Computed values

At the PBE0-D3(BJ) level, the gas-phase reaction B(tBu)Cl2 → BCl2 + tBu shows a B-C distance to the leaving ligand in the reactant of 1.572 Å, a total Wiberg-Mayer bond order to the leaving ligand of 0.95, a relaxed force constant of the bond that breaks of 352 N/m, a Bader charge on the leaving ligand in the reactant of -0.57 e and an electronic dissociation energy to unrelaxed fragments of 445 kJ/mol.
At the PBE0-D3(BJ) level, the gas-phase reaction BMe2(CH2tBu) → BMe2 + CH2tBu shows a B-C distance to the leaving ligand in the reactant of 1.574 Å, a total Wiberg-Mayer bond order to the leaving ligand of 1.02, a relaxed force constant of the bond that breaks of 353 N/m, a Bader charge on the leaving ligand in the reactant of -0.66 e and an electronic dissociation energy to unrelaxed fragments of 471 kJ/mol.
At the PBE0-D3(BJ) level, the gas-phase reaction BMe2(NMe2) → BMe(NMe2) + Me shows a B-C distance to the leaving ligand in the reactant of 1.587 Å, a total Wiberg-Mayer bond order to the leaving ligand of 0.99, a relaxed force constant of the bond that breaks of 352 N/m, a Bader charge on the leaving ligand in the reactant of -0.67 e and an electronic dissociation energy to unrelaxed fragments of 479 kJ/mol.
At the PBE0-D3(BJ) level, the gas-phase reaction BMe2(OH) → BMe(OH) + Me shows a B-C distance to the leaving ligand in the reactant of 1.575 Å, a total Wiberg-Mayer bond order to the leaving ligand of 1.00, a relaxed force constant of the bond that breaks of 361 N/m, a Bader charge on the leaving ligand in the reactant of -0.67 e and an electronic dissociation energy to unrelaxed fragments of 483 kJ/mol.